Simulation summary

According to r2SCAN, Cu6SnWS8 (P-4m2) has a CIE L* of 67, an a* (CIELAB colour) of -2, a color parameter b* of -2 and a chroma C* of 3.

At the r2SCAN level, Ir shows a CIE L* of 89, an a* (CIELAB colour) of 1, a color parameter b* of -1 and a chroma C* of 1.

According to r2SCAN, Nb4GaC2S (P-6m2) has a CIE L* of 75, an a* (CIELAB colour) of 0.00, a color parameter b* of 1 and a chroma C* of 1.

At the r2SCAN level, Ir2In3 (Immm) shows a CIE L* of 71, an a* (CIELAB colour) of 5, a color parameter b* of 9 and a chroma C* of 10.